formula & case & method & remark & ⟨ICOHP⟩ of F–Hf bonds, added F bound to 2 Hf [eV] & ICOBI bond index of the F–Hf bonds, averaged over added F with Hf coordination number 2 \\
\hline
a rearranged form of amorphous HfO2 with F, after replacing 1.7 O per nm² by 2 F each & 1.20 nm² cell & r²SCAN+rVV10 & a rebuilt layer, which a real surface needn't reach; from a provisional projection; one patch of a glass that a learned potential made & -4.00 & 0.41 \\